First-principles data

Q: What does HSE06 give for B at an interstitial site in tungstenite (tungsten disulfide) (P6_3/mmc)?
A: The distance from the B atom to its nearest neighbour, S (charge +1) is 1.65 Å, the distance from the B atom to its nearest neighbour, S (charge 0) is 1.66 Å and the distance from the B atom to its nearest neighbour, S (charge -1) is 1.70 Å.